Computed values

[HISS] O interstitial in amorphous Ga-Zn-O (Ga:Zn = 5:1), at the position where it settles into a peroxide moiety at charge 0, one O bridging Ga atoms at 1.94 and 2.03 Å, the other bridging Ga atoms at 1.91 and 2.08 Å (remark: a learned potential made the glass; not checked against measurements, and a related check on crystals missed; a single hole may be bound too weakly; one site in one model; a lower form of another sort isn't counted): E_c − ε(0/−) = 1.66 eV, E_c − ε(−/2−) = 2.82 eV, ε(0/−) − E_v = 2.73 eV, ε(−/2−) − E_v = 1.56 eV
[rev-vdW-DF2] the reaction Ti(CH3C(CH2)CH3)(N(CH3)2)2Cl* → Ti(N(CH3)2)2Cl* + CH3C(CH2)CH3* on Al-terminated Al3Ti(110) (remark: this method missed its lab check): forward activation barrier from the adsorbed reactant = 0.53 eV
[TASK] Si dangling bond back-bonded to three O atoms near the Si(001)/SiO2 interface, model 2, a-SiO2 side of interface 1, d = 2.6 Å (remark: one site in one model; its depth differs with its charge; the same calculation in HSE06 missed its lab check): U_eff (q = 0) = 2.07 eV
[harmonic transition-state theory on optB88-vdW//rev-vdW-DF2] *Al(C2H5)3 + *CuCl → *Al(C2H5)3Cl + *Cu on Al-terminated θ-phase CuAl2(001) (remark: the same calculation in rev-vdW-DF2 missed its lab check on barriers; the surface itself rearranges; further bonds break past the saddle): log10(k_rev/s⁻¹) at 300 °C, per site at unit coverages = 7.5